## tungsten dioxide [R3m]
DFT (LDA) results
calculated min. direct gap: 1.447 eV

## Hf2Si2PI [P4mm], neutral Va(Hf) defect (next to 4 P and 4 Si), 24-atom supercell, referenced to the pure elements
SevenNet-0 (machine-learned potential) results
E_f: 4.71 eV